Computed values

r2SCAN+rVV10 run on BiSbBr2F4 in P1 finished: volumetric mass density = 6.16 g/cm³, atomization energy per atom = 3.41 eV/atom
rev-vdW-DF2 run on ThSiTe in I4/mmm finished: volumetric mass density = 8.12 g/cm³, total density of states (TDOS) at EF = 0.24 per eV per atom [expt.: ThSiTe (tetragonal): density 8.07 g/cm³ (powder, calculated from X-ray cell)]
DFT-r2SCAN run on V2CN in P6_3/mmc finished: volumetric mass density = 6.01 g/cm³, signed distance to the hull of all other phases (positive above) = 67 meV per atom, atomization energy per atom = 6.35 eV/atom, total density of states (TDOS) at EF = 0.46 per eV per atom
DFT-r2SCAN run on Re2AlB in Cmcm finished: volumetric mass density = 14.29 g/cm³, signed distance to the hull of all other phases (positive above) = 86 meV per atom, atomization energy per atom = 6.51 eV/atom, total density of states (TDOS) at EF = 0.29 per eV per atom
r2SCAN+rVV10 run on Ga in R-3m finished: volumetric mass density = 6.38 g/cm³, atomization energy per atom = 2.94 eV/atom, total density of states (TDOS) at EF = 0.311 per eV per atom [expt.: Ga (Cmce): cohesive energy 2.82 eV per atom (sublimation energy); Ga (complex, Cmce): density 5.91 g/cm³ (298 K)]
r2SCAN+rVV10 run on LiAlCl4 in Pmn2_1 finished: volumetric mass density = 1.99 g/cm³, signed distance to the hull of all other phases (positive above) = -7 meV per atom, atomization energy per atom = 3.72 eV/atom
DFT-r2SCAN run on LiRh in Pm-3m finished: volumetric mass density = 7.58 g/cm³, atomization energy per atom = 3.44 eV/atom, total density of states (TDOS) at EF = 0.894 per eV per atom
DFT-r2SCAN run on Sr(HCO2)(OH) in P-1 finished: volumetric mass density = 2.62 g/cm³, atomization energy per atom = 4.91 eV/atom
DFT-PBEsol run on Li2Nb3Si4 in Amm2 finished: volumetric mass density = 5.29 g/cm³, total density of states (TDOS) at EF = 0.49 per eV per atom
DFT-r2SCAN run on PdHg2 in P4/mmm finished: volumetric mass density = 12.62 g/cm³, signed distance to the hull of all other phases (positive above) = -12 meV per atom, atomization energy per atom = 1.86 eV/atom, total density of states (TDOS) at EF = 0.42 per eV per atom
DFT-r2SCAN run on CaZn2AsP in P2/m finished: volumetric mass density = 4.62 g/cm³, signed distance to the hull of all other phases (positive above) = 4 meV per atom, atomization energy per atom = 3.08 eV/atom
r2SCAN+D4 run on CdSb2S3I2 in C2/m finished: volumetric mass density = 4.89 g/cm³, signed distance to the hull of all other phases (positive above) = 36 meV per atom
r2SCAN+rVV10 run on LiMgSb in Pnma finished: volumetric mass density = 3.61 g/cm³, signed distance to the hull of all other phases (positive above) = 63 meV per atom, atomization energy per atom = 2.70 eV/atom
DFT-r2SCAN run on Li2ZnO2 in P-3m1, without spin polarization finished: volumetric mass density = 4.30 g/cm³, atomization energy per atom = 3.87 eV/atom
r2SCAN+rVV10 run on CsNa2Ag3Sb2 in R-3m finished: volumetric mass density = 5.40 g/cm³, signed distance to the hull of all other phases (positive above) = 11 meV per atom, atomization energy per atom = 2.62 eV/atom
DFT-r2SCAN run on Li3Sc(BO3)2 in P1 finished: volumetric mass density = 2.72 g/cm³, atomization energy per atom = 5.96 eV/atom